Calculated properties

compound, symmetry, case, theory, electronic DOS in a window of about ±0.2 eV centered on the Fermi energy [states/eV per atom], spin polarization near EF [%], largest atomic spin magnetic moment [Bohr magnetons]
Mn2Fe2Co, "C2/m, No. 12", "(100) facet, 5.7 Å thick film", r2SCAN, 0.623, -57.51, 3.579